First-principles data

We ran r2SCAN+rVV10 on (H3O)VF6 (P-1) and found that its mean Bader basin volume (V) is 5.7 Å³, its mean Bader basin volume (O) is 15.6 Å³, its mean Bader basin volume (H) is 1.2 Å³ and its mean Bader basin volume (F) is 13.9 Å³.
We ran r2SCAN+rVV10 on Li4TlBr5 (P3m1) and found that its mean Bader basin volume (Li) is 3.9 Å³, its mean Bader basin volume (Tl) is 36.7 Å³ and its mean Bader basin volume (Br) is 44.5 Å³.
We ran r2SCAN+U on Sr6CrRu2O12 (C2/m) and found that its mean Bader basin volume (Sr) is 16.3 Å³, its mean Bader basin volume (Cr) is 7.2 Å³, its mean Bader basin volume (Ru) is 9.8 Å³ and its mean Bader basin volume (O) is 13.4 Å³.
When Ac4Ni3FeO12 (P-1) is calculated with r2SCAN+U, the mean Bader basin volume (Ni) is 7.3 Å³, the mean Bader basin volume (Fe) is 6.7 Å³, the mean Bader basin volume (Ac) is 19.5 Å³ and the mean Bader basin volume (O) is 11.3 Å³.
We ran r²SCAN on VFePt2 (P4/mmm) and found that its mean Bader basin volume (V) is 9.4 Å³, its mean Bader basin volume (Fe) is 10.5 Å³ and its mean Bader basin volume (Pt) is 18.0 Å³.
We ran r2SCAN+rVV10 on RbK4AuP2 (P63/mmc) and found that its mean Bader basin volume (Rb) is 28.7 Å³, its mean Bader basin volume (K) is 25.1 Å³, its mean Bader basin volume (Au) is 34.3 Å³ and its mean Bader basin volume (P) is 47.3 Å³.
When SrLaMg2Co (P4/mmm) is calculated with r²SCAN, the mean Bader basin volume (Sr) is 25.6 Å³, the mean Bader basin volume (La) is 29.8 Å³, the mean Bader basin volume (Mg) is 19.4 Å³ and the mean Bader basin volume (Co) is 47.4 Å³.
When LiCuMgS2 (Pccm) is calculated with r²SCAN, the mean Bader basin volume (Li) is 3.9 Å³, the mean Bader basin volume (Cu) is 18.8 Å³, the mean Bader basin volume (Mg) is 6.2 Å³ and the mean Bader basin volume (S) is 33.7 Å³.
We ran r²SCAN on Zr2MoPd (P4/mmm) and found that its mean Bader basin volume (Zr) is 14.6 Å³, its mean Bader basin volume (Mo) is 22.1 Å³ and its mean Bader basin volume (Pd) is 22.3 Å³.
We ran r²SCAN on MgZr6Zn2 (C2/m) and found that its mean Bader basin volume (Mg) is 6.5 Å³, its mean Bader basin volume (Zr) is 22.2 Å³ and its mean Bader basin volume (Zn) is 24.5 Å³.
We ran r²SCAN on NbO2F (Amm2) and found that its mean Bader basin volume (Nb) is 9.1 Å³, its mean Bader basin volume (O) is 16.7 Å³ and its mean Bader basin volume (F) is 14.5 Å³.
We ran r²SCAN on Ir2HfAl (P4/mmm) and found that its mean Bader basin volume (Ir) is 22.6 Å³, its mean Bader basin volume (Hf) is 11.3 Å³ and its mean Bader basin volume (Al) is 5.7 Å³.
We ran r2SCAN+U on MnVO4 (Pc) and found that its mean Bader basin volume (Mn) is 7.8 Å³, its mean Bader basin volume (V) is 6.5 Å³ and its mean Bader basin volume (O) is 11.6 Å³.
When Sr2Zn3In4Ga (P-4m2) is calculated with r²SCAN, the mean Bader basin volume (Sr) is 20.7 Å³, the mean Bader basin volume (Zn) is 21.6 Å³, the mean Bader basin volume (In) is 27.7 Å³ and the mean Bader basin volume (Ga) is 23.2 Å³.
When Rb2Ce2MgSe6 (C2/m) is calculated with r2SCAN+rVV10, the mean Bader basin volume (Rb) is 29.4 Å³, the mean Bader basin volume (Ce) is 19.4 Å³, the mean Bader basin volume (Mg) is 6.5 Å³ and the mean Bader basin volume (Se) is 39.4 Å³.
We ran r²SCAN on CaPtSi3 (I4mm) and found that its mean Bader basin volume (Ca) is 13.1 Å³, its mean Bader basin volume (Pt) is 26.8 Å³ and its mean Bader basin volume (Si) is 16.0 Å³.
We ran r²SCAN on PdPt14Al (Amm2) and found that its mean Bader basin volume (Pd) is 14.5 Å³, its mean Bader basin volume (Pt) is 15.9 Å³ and its mean Bader basin volume (Al) is 5.3 Å³.
We ran r²SCAN on MnCu3Au12 (P4/mmm) and found that its mean Bader basin volume (Mn) is 11.0 Å³, its mean Bader basin volume (Cu) is 11.5 Å³ and its mean Bader basin volume (Au) is 18.0 Å³.
When RbCe2Br7 (Cmmm) is calculated with r2SCAN+U, the mean Bader basin volume (Rb) is 33.6 Å³, the mean Bader basin volume (Ce) is 20.6 Å³ and the mean Bader basin volume (Br) is 41.3 Å³.
We ran r²SCAN on Ag5GaAl2 (Pbam) and found that its mean Bader basin volume (Ag) is 18.4 Å³, its mean Bader basin volume (Ga) is 16.4 Å³ and its mean Bader basin volume (Al) is 11.9 Å³.
When ThHg2 (P63/mmc) is calculated with r²SCAN, the mean Bader basin volume (Th) is 24.7 Å³ and the mean Bader basin volume (Hg) is 26.4 Å³.
When Bi3ScTi3O12 (Pc) is calculated with r²SCAN, the mean Bader basin volume (Bi) is 17.6 Å³, the mean Bader basin volume (Sc) is 8.7 Å³, the mean Bader basin volume (Ti) is 7.1 Å³ and the mean Bader basin volume (O) is 12.8 Å³.
When Zr6Fe5Co (Immm) is calculated with r²SCAN, the mean Bader basin volume (Zr) is 14.4 Å³, the mean Bader basin volume (Fe) is 18.0 Å³ and the mean Bader basin volume (Co) is 18.0 Å³.
When CrCo5P (P4/mmm) is calculated with r²SCAN, the mean Bader basin volume (Cr) is 9.6 Å³, the mean Bader basin volume (Co) is 11.0 Å³ and the mean Bader basin volume (P) is 12.4 Å³.
When Sr3Ca5Mn3Fe5O24 (P1) is calculated with r2SCAN+U, the mean Bader basin volume (Sr) is 14.6 Å³, the mean Bader basin volume (Ca) is 11.3 Å³, the mean Bader basin volume (Mn) is 6.7 Å³, the mean Bader basin volume (Fe) is 6.6 Å³ and the mean Bader basin volume (O) is 11.8 Å³.
When Sr2MgZn4Sn3 (P-4m2) is calculated with r²SCAN, the mean Bader basin volume (Sr) is 20.4 Å³, the mean Bader basin volume (Mg) is 8.7 Å³, the mean Bader basin volume (Zn) is 22.7 Å³ and the mean Bader basin volume (Sn) is 32.3 Å³.
When SrAu2Zn (Pnma) is calculated with r²SCAN, the mean Bader basin volume (Sr) is 18.6 Å³, the mean Bader basin volume (Au) is 26.9 Å³ and the mean Bader basin volume (Zn) is 14.8 Å³.
We ran r2SCAN+rVV10 on (H3O)2UF6 (C2/m) and found that its mean Bader basin volume (U) is 17.7 Å³, its mean Bader basin volume (O) is 18.3 Å³, its mean Bader basin volume (H) is 1.2 Å³ and its mean Bader basin volume (F) is 17.4 Å³.
We ran r2SCAN+rVV10 on CsSnI2Br perovskite (P4/mmm) and found that its mean Bader basin volume (Cs) is 45.3 Å³, its mean Bader basin volume (Sn) is 22.9 Å³, its mean Bader basin volume (I) is 53.2 Å³ and its mean Bader basin volume (Br) is 43.4 Å³.
When Sr2Pd4Sn3Si (P-4m2) is calculated with r²SCAN, the mean Bader basin volume (Sr) is 19.2 Å³, the mean Bader basin volume (Pd) is 23.4 Å³, the mean Bader basin volume (Sn) is 23.4 Å³ and the mean Bader basin volume (Si) is 20.0 Å³.
We ran r²SCAN on Ca2RuPdSn4 (Amm2) and found that its mean Bader basin volume (Ca) is 14.2 Å³, its mean Bader basin volume (Ru) is 23.4 Å³, its mean Bader basin volume (Pd) is 23.1 Å³ and its mean Bader basin volume (Sn) is 26.4 Å³.
We ran r²SCAN on LaAuZnIn (F-43m) and found that its mean Bader basin volume (La) is 21.2 Å³, its mean Bader basin volume (Au) is 26.5 Å³, its mean Bader basin volume (Zn) is 19.8 Å³ and its mean Bader basin volume (In) is 23.1 Å³.